{"compound": "Sc3CBi", "space_group": "Cmcm, No. 63", "method": "DFT-r2SCAN", "volume [Å³/atom]": 19.8}
{"compound": "SrFe(SeO4)2", "space_group": "P-1, No. 2", "method": "r2SCAN+U", "electron effective mass [m_e]": 0.51}